Computed values

crystal & space group & functional & formation energy [eV per atom] \\
\hline
Ca$_{3}$SbP & P2$_{1}$/c & r²SCAN+rVV10 & -1.3 \\
La$_{3}$Pd$_{2}$Sb$_{4}$ & C2/m & r²SCAN+rVV10 & -1.1 \\
CoMn3O8 & R-3m & r²SCAN+U+rVV10 & -1.5 \\
Sr$_{4}$Ga$_{3}$Ge & Pmm2 & DFT (r2SCAN) & -0.6 \\